Nb<sub>2</sub>AlC MAX phase [P6<sub>3</sub>/mmc], r2SCAN structure; r2SCAN + spin-orbit coupling + Boltzmann transport with a constant relaxation time (remark: the same calculation in r2SCAN missed its lab check on Hall coefficients for a constant mean free path; so anisotropic that a polycrystal's value can lie far from the mean); low-field Hall coefficient R<sub>0</sub> for H ∥ a at T = 295 K -4.13 ×10⁻¹⁰ m³/C; 295 K low-field ordinary Hall coefficient (B along c, electrons negative, holes positive) -0.340 ×10⁻¹⁰ m³/C; directional mean of the ordinary Hall coefficient for ω<sub>cτ</sub> ≪ 1 at 295 K (R<sub>H</sub> < 0 for electrons) -2.87 ×10⁻¹⁰ m³/C
half-Heusler MgNiBi; RPBE + Boltzmann transport with electron-phonon scattering (remark: the same calculation in r2SCAN missed its lab check on Hall coefficients for a constant mean free path); ordinary low-field Hall coefficient R<sub>H</sub> at 295 K (negative for electrons) 2.10 ×10⁻¹⁰ m³/C; 295 K carrier Hall mobility (phonon scattering only) 18 cm²/(V s)
NaPd3Si2 [Imm2], r2SCAN structure, axes c < a < b; r2SCAN + spin-orbit coupling + Boltzmann transport with a constant mean free path (remark: the same calculation in r2SCAN missed its lab check); low-field Hall coefficient R<sub>0</sub> for H ∥ a at T = 295 K 1.79 ×10⁻¹⁰ m³/C; ordinary R<sub>H</sub> (B ∥ b, B → 0, 295 K) -11.2 ×10⁻¹⁰ m³/C; 295 K low-field ordinary Hall coefficient (B along c, electrons negative, holes positive) -7.66 ×10⁻¹⁰ m³/C; directional mean of the ordinary Hall coefficient for ω<sub>cτ</sub> ≪ 1 at 295 K (R<sub>H</sub> < 0 for electrons) -5.68 ×10⁻¹⁰ m³/C
L21 Pd<sub>2</sub>ScAl; RPBE + Boltzmann transport with electron-phonon scattering (remark: the same calculation in r2SCAN missed its lab check on Hall coefficients for a constant mean free path; the lattice has imaginary phonons at 295 K in one or more functionals); ordinary low-field Hall coefficient R<sub>H</sub> at 295 K (negative for electrons) 1.31 ×10⁻¹⁰ m³/C; 295 K carrier Hall mobility (phonon scattering only) 6.1 cm²/(V s)
Nb2CP [P63/mmc]; r2SCAN + Boltzmann transport with electron-phonon scattering (remark: this method missed its lab check on Hall coefficients for a constant mean free path); low-field Hall coefficient R<sub>0</sub> for H ∥ a at T = 295 K -2.69 ×10⁻¹⁰ m³/C; 295 K low-field ordinary Hall coefficient (B along c, electrons negative, holes positive) -1.09 ×10⁻¹⁰ m³/C; directional mean of the ordinary Hall coefficient for ω<sub>cτ</sub> ≪ 1 at 295 K (R<sub>H</sub> < 0 for electrons) -2.16 ×10⁻¹⁰ m³/C; phonon-limited Hall mobility at 295 K from direction-averaged transport coefficients 12 cm²/(V s)
L12 Al<sub>3</sub>Lu; RPBE + Boltzmann transport with electron-phonon scattering (remark: the same calculation in r2SCAN missed its lab check on Hall coefficients for a constant mean free path); ordinary low-field Hall coefficient R<sub>H</sub> at 295 K (negative for electrons) -2.61 ×10⁻¹⁰ m³/C; 295 K carrier Hall mobility (phonon scattering only) 29 cm²/(V s)
Ni<sub>5</sub>Al<sub>3</sub> [Cmmm], r2SCAN structure, axes c < a < b; r2SCAN + Boltzmann transport with a constant relaxation time (remark: this method missed its lab check on Hall coefficients for a constant mean free path); low-field Hall coefficient R<sub>0</sub> for H ∥ a at T = 295 K -0.565 ×10⁻¹⁰ m³/C; ordinary R<sub>H</sub> (B ∥ b, B → 0, 295 K) -2.82 ×10⁻¹⁰ m³/C; 295 K low-field ordinary Hall coefficient (B along c, electrons negative, holes positive) -0.646 ×10⁻¹⁰ m³/C; directional mean of the ordinary Hall coefficient for ω<sub>cτ</sub> ≪ 1 at 295 K (R<sub>H</sub> < 0 for electrons) -1.34 ×10⁻¹⁰ m³/C
Rb<sub>5</sub>Cd<sub>2</sub>Tl<sub>11</sub> [Amm2], r2SCAN structure, axes a < c < b; LAK + Boltzmann transport with a constant mean free path (remark: the same calculation in r2SCAN missed its lab check; may not be converged; so anisotropic that a polycrystal's value can lie far from the mean); low-field Hall coefficient R<sub>0</sub> for H ∥ a at T = 295 K 104 ×10⁻¹⁰ m³/C; ordinary R<sub>H</sub> (B ∥ b, B → 0, 295 K) 51.4 ×10⁻¹⁰ m³/C; 295 K low-field ordinary Hall coefficient (B along c, electrons negative, holes positive) 70.5 ×10⁻¹⁰ m³/C; directional mean of the ordinary Hall coefficient for ω<sub>cτ</sub> ≪ 1 at 295 K (R<sub>H</sub> < 0 for electrons) 75.4 ×10⁻¹⁰ m³/C